DFT results

Hg5SSeTe3 [R3m], biaxially strained by -1.6% in the (0001) plane by PET-OMAD-S (machine-learned potential) → volume 31.0 Å³/atom
ScAl4N5 [Immm], biaxially strained by -2.4% in the (001) plane by r²SCAN → hole mass (harmonic mean over directions) 0.521 m_e, median energy of the optical transitions 9.380 eV, mean in-plane stress, positive in tension -16.57 GPa
SbAs3Se6 [P21/m], ε_[100] = -1.6%, uniaxial by HSE06+D3 → lattice constant a 11.39 Å, lattice constant b 3.791 Å, lattice constant c 12.18 Å, density 5.389 g/cm³, mean distance to the nearest neighbour 2.499 Å, shortest distance from Sb to its first shell of neighbours 2.653 Å
Mg2NiLi [Fm-3m] by HSE12s → elastic constant C44 36.83 GPa, Poisson's ratio (Hill average) 0.279, longitudinal speed of sound in a polycrystal 5.534 km/s, transverse speed of sound in a polycrystal 3.066 km/s, elastic Debye temperature 405.2 K
TiPt8 [I4/mmm], +1% uniaxial strain along [001], other dimensions held by PET-OMat-S (machine-learned potential) → energy relative to the unstrained cell 1.444 meV/atom, uniaxial stress, positive in tension 2.961 GPa
Sc2SbAs [R-3m] by MACE-MPA-0 (machine-learned potential) → elastic constant C44 58.26 GPa, Poisson's ratio (Hill average) 0.247, longitudinal speed of sound in a polycrystal 5.041 km/s, transverse speed of sound in a polycrystal 2.921 km/s, elastic Debye temperature 339.3 K
AgCuPdSn [Pmmm] by PET-OMat-S (machine-learned potential) → lowest optical phonon at the zone centre (negative if imaginary) 46.36 cm⁻¹
Na2BeSnP2 [P3m1], keeping the Na2BeGeP2 lattice by PBEsol → elastic constant C33 76.79 GPa, elastic constant C44 11.51 GPa, Poisson's ratio (Hill average) 0.294, longitudinal speed of sound in a polycrystal 5.318 km/s, transverse speed of sound in a polycrystal 2.871 km/s, elastic Debye temperature 355.4 K